## the reaction CH3CH2CH2CH* → CH3CH2CH2C* + H* on Mo/Si-terminated tetragonal MoSi2(110)
optB88-vdW//rev-vdW-DF2 results
remark: not checked against measurements
reaction energy at infinite separation of the adsorbed species: -0.48 eV

## amorphous hydrogenated carbon (a-C:H) containing 36 at.% hydrogen (C96H54 model), reaction C=C + HCl → C(Cl)-CH of one molecule with one C=C bond, at one 1.32 Å bond picked as typical, with the attacked C bonded to 3 C, and the double bond's other C to 1 H and 2 C at angles of 117° and 122° to the bond
PBE0-D3(BJ) on r2SCAN+rVV10 geometries results
remark: the same calculation in r2SCAN+rVV10 missed its lab check on reaction energies; the glass is a bond-switching model
product-state energy with the free molecule plus empty glass as the zero of energy (negative = more stable): 0.40 eV

## H-transfer step from adsorbed CHCHCCHCHCHCCH to the Rh(100) surface, CHCHCCHCHCHCCH* → CHCHCCHCHCHCC* + H*
rev-vdW-DF2 results
remark: not checked against measurements
reaction energy at infinite separation of the adsorbed species: 0.21 eV

## elementary reaction Ta(CH3O)3(NH)* + H* → Ta(CH3O)2(NH)* + CH3OH* on ε-TaN(10-11) with N termination
rev-vdW-DF2 results
remark: this method puts whole depositions too far uphill
reaction energy at infinite separation of the adsorbed species: 0.92 eV

## the reaction CH* → C* + H* on Al-terminated NiAl(100)
optB88-vdW//rev-vdW-DF2 results
remark: not checked against measurements
reaction energy at infinite separation of the adsorbed species: -0.16 eV

## N2O* → N2* + O* on Ru(0001) already carrying 9.8 × 10¹⁴ CO/cm², 1.02 nm² cell
r2SCAN+rVV10//rev-vdW-DF2 results
remark: not checked against measurements
reaction energy at infinite separation of the adsorbed species: -2.89 eV

## NH3* + Br* → NH2* + HBr* on the Si-terminated HfSi(210) surface (b < c < a)
r2SCAN+rVV10//rev-vdW-DF2 results
remark: not checked against measurements
reaction energy at infinite separation of the adsorbed species: 1.83 eV

## cleavage of CHC* into CH* and C* on Al/Cu-terminated θ-CuAl2(101)
RPBE//rev-vdW-DF2 results
remark: not checked against measurements; the surface itself rearranges
reaction energy at infinite separation of the adsorbed species: 0.42 eV

## Ge(111) with one Br on each top Ge atom, etch step (*Ge)2GeBr2 + HF(g) → (*Ge)GeBr2F + *GeH (HF breaking the Ge-Ge back bond; once the site has reacted with 1 Br2), 1.25 nm² cell
RPBE//r2SCAN+rVV10 results
remark: not checked against measurements; an adsorbed atom starts beneath the surface; includes the strain of a crowded layer
ΔE_rxn (separated reactants → product, most favourable site found): 0.17 eV

## otherwise uncovered (110) surface of InSb, reaction C2H5* + H* → C2H6(g) (recombinative desorption) at two top atoms that face each other across a trough (In-C2H5 and Sb-H), 1.80 nm² cell
RPBE//r2SCAN+rVV10 results
remark: not checked against measurements
ΔE_rxn (separated products): -1.48 eV
ΔE_r to the adsorbed product state, prior to desorption: -1.33 eV
E_des (product): -0.15 eV

## reaction CH3NH2* → CH2NH2* + H* on Al-terminated D023-ZrAl3(110)
r2SCAN+rVV10//rev-vdW-DF2 results
remark: not checked against measurements
reaction energy at infinite separation of the adsorbed species: -0.12 eV

## amorphous Ta2O5 with a surface OH concentration of 4.7 per nm², reaction O-H* + O-TiCl3* → (O)2TiCl2* + HCl (later ligand exchange; following O-H* + TiCl4 → O-TiCl3* + HCl; the grafted Ti is bonded to two O and one OH of the surface), 1.27 nm² cell
rev-vdW-DF2//r2SCAN+rVV10 results
remark: not checked against measurements; may be largely strain; one patch of a glass that a learned potential made
ΔE_rxn (separated products): 0.52 eV
ΔE_r to the adsorbed product state, prior to desorption: 0.29 eV
E_des (product): 0.23 eV

## amorphous MgSiO3, reaction Si-O + HCl → Si-Cl + H-O of one molecule with one Si-O bond, at one 1.6 Å bond picked as typical, with the attacked Si bonded to 4 O, and the leaving O to 1 Si and 2 Mg at angles of 103° and 137° to the bond
r2SCAN+rVV10 results
remark: this method missed its lab check on reaction energies; a learned potential made the glass; other bonds change too; the search is unsure in glasses with a metal; the molecule splits at another bond first; counted from a lower form of the glass
product-state energy with the free molecule plus empty glass as the zero of energy (negative = more stable): 0.33 eV

## the reaction SiCH3* + H* → CH4* + Si* on Pt(111)
optB88-vdW//rev-vdW-DF2 results
remark: not checked against measurements
reaction energy at infinite separation of the adsorbed species: 0.68 eV

## surface reaction HCHO_ads → CH2_ads + O_ads on Mo(110) with 6.2 × 10¹⁴ cm⁻² of preadsorbed I, 1.12 nm² cell
RPBE//rev-vdW-DF2 results
remark: not checked against measurements
reaction energy at infinite separation of the adsorbed species: -1.73 eV

## fluorinated α-Al2O3(0001), with 15.3 F per nm², ligand transfer F* + SiCl(CH3)3 → Cl* + SiF(CH3)3, which hands Cl to a top Al atom (originally bonded to 3 O and 3 F), 1.37 nm² cell
HSE06-D3(BJ)//r2SCAN+rVV10 results
remark: not checked against measurements; a surface atom is also pulled from its site; the product has a lower form
ΔE (separated reactants → separated products): 2.40 eV
reaction energy of the product desorption step: 1.00 eV